Calculated properties

Sc6UO12 (R-3, No. 148) | r2SCAN + spin-orbit coupling | valence spin splitting: 0.00 meV | valence spin splitting coefficient α: 0.00 eV Å | conduction spin splitting: 0.00 meV | conduction spin splitting coefficient α: 0.00 eV Å
zirconium nitride fluoride (R-3m, No. 166) | r2SCAN + spin-orbit coupling | valence spin splitting: 0.00 meV | valence spin splitting coefficient α: 0.00 eV Å | conduction spin splitting: 0.00 meV | conduction spin splitting coefficient α: 0.00 eV Å
Tl4UO5 (I4/m, No. 87) | r2SCAN + spin-orbit coupling | valence spin splitting: 0.00 meV | valence spin splitting coefficient α: 0.00 eV Å | conduction spin splitting: 0.00 meV | conduction spin splitting coefficient α: 0.00 eV Å
lawsonite (CaAl2Si2O7(OH)2·H2O) (Cmcm, No. 63) | r2SCAN + spin-orbit coupling | valence spin splitting: 0.00 meV | valence spin splitting coefficient α: 0.00 eV Å | conduction spin splitting: 0.00 meV | conduction spin splitting coefficient α: 0.00 eV Å
C10H10Cd2N4O10 (P2_1/c, No. 14) | r2SCAN + spin-orbit coupling | valence spin splitting: 0.00 meV | valence spin splitting coefficient α: 0.00 eV Å | conduction spin splitting: 0.00 meV | conduction spin splitting coefficient α: 0.00 eV Å
BaLaSe2F (P4/nmm, No. 129) | r2SCAN + spin-orbit coupling | valence spin splitting: 0.00 meV | valence spin splitting coefficient α: 0.00 eV Å | conduction spin splitting: 0.00 meV | conduction spin splitting coefficient α: 0.00 eV Å
Sr3SiO5 (P4/ncc) | r2SCAN + spin-orbit coupling | valence spin splitting: 0.00 meV | valence spin splitting coefficient α: 0.00 eV Å | conduction spin splitting: 0.00 meV | conduction spin splitting coefficient α: 0.00 eV Å
Na2In2S3 (C2/m, No. 12) | r2SCAN + spin-orbit coupling | valence spin splitting: 0.00 meV | valence spin splitting coefficient α: 0.00 eV Å | conduction spin splitting: 0.00 meV | conduction spin splitting coefficient α: 0.00 eV Å
Tl5PS4F2 (Amm2, No. 38) | r2SCAN + spin-orbit coupling | valence spin splitting: 0.00 meV | conduction spin splitting: 0.00 meV | conduction spin splitting coefficient α: 0.09 eV Å
C35H38O5 (P1, No. 1) | r2SCAN + spin-orbit coupling | valence spin splitting: 1 meV | conduction spin splitting: 0.00 meV
C16H13N3O3 (R3, No. 146) | r2SCAN + spin-orbit coupling | valence spin splitting: 2 meV | conduction spin splitting: 1 meV
Ca2(CN2)I2 (C2/m, No. 12) | r2SCAN + spin-orbit coupling | valence spin splitting: 0.00 meV | valence spin splitting coefficient α: 0.00 eV Å | conduction spin splitting: 0.00 meV | conduction spin splitting coefficient α: 0.00 eV Å
SrS2O7 (P-1) | r2SCAN + spin-orbit coupling | valence spin splitting: 0.00 meV | valence spin splitting coefficient α: 0.00 eV Å | conduction spin splitting: 0.00 meV | conduction spin splitting coefficient α: 0.00 eV Å
BaNiN3 (C2/m, No. 12) | r2SCAN + spin-orbit coupling | valence spin splitting: 0.00 meV | valence spin splitting coefficient α: 0.00 eV Å | conduction spin splitting: 0.00 meV | conduction spin splitting coefficient α: 0.00 eV Å
C14H13Cl2NO2S (P-1, No. 2) | r2SCAN + spin-orbit coupling | valence spin splitting: 0.00 meV | valence spin splitting coefficient α: 0.00 eV Å | conduction spin splitting: 0.00 meV | conduction spin splitting coefficient α: 0.00 eV Å
Cs3Y3ZrS8 (R-3m, No. 166) | r2SCAN + spin-orbit coupling | valence spin splitting: 0.00 meV | valence spin splitting coefficient α: 0.00 eV Å | conduction spin splitting: 0.00 meV | conduction spin splitting coefficient α: 0.00 eV Å
Y2H2BrCl3 (P3m1, No. 156) | r2SCAN + spin-orbit coupling | valence spin splitting: 84 meV | conduction spin splitting: 0.00 meV
BaWS4 (I4_1/a, No. 88) | r2SCAN + spin-orbit coupling | valence spin splitting: 0.00 meV | valence spin splitting coefficient α: 0.00 eV Å | conduction spin splitting: 0.00 meV | conduction spin splitting coefficient α: 0.00 eV Å
La3Ta2O2N5 (I4/mmm) | r2SCAN + spin-orbit coupling | valence spin splitting: 0.00 meV | valence spin splitting coefficient α: 0.00 eV Å | conduction spin splitting: 0.00 meV | conduction spin splitting coefficient α: 0.00 eV Å
Sc2Br2Cl (C2/m, No. 12) | r2SCAN + spin-orbit coupling | valence spin splitting: 0.00 meV | valence spin splitting coefficient α: 0.00 eV Å | conduction spin splitting: 0.00 meV | conduction spin splitting coefficient α: 0.00 eV Å
C16H14BrCuN2O (P-1, No. 2) | r2SCAN + spin-orbit coupling | valence spin splitting: 0.00 meV | valence spin splitting coefficient α: 0.00 eV Å | conduction spin splitting: 0.00 meV | conduction spin splitting coefficient α: 0.00 eV Å
WTeSe (P-6m2, No. 187) | r2SCAN + spin-orbit coupling | valence spin splitting: 420 meV | conduction spin splitting: 24 meV
RbAlSi3O8 (P-1, No. 2) | r2SCAN + spin-orbit coupling | valence spin splitting: 0.00 meV | valence spin splitting coefficient α: 0.00 eV Å | conduction spin splitting: 0.00 meV | conduction spin splitting coefficient α: 0.00 eV Å
Ra3HgGe2O8 (P-3m1) | r2SCAN + spin-orbit coupling | valence spin splitting: 0.00 meV | valence spin splitting coefficient α: 0.00 eV Å | conduction spin splitting: 0.00 meV | conduction spin splitting coefficient α: 0.00 eV Å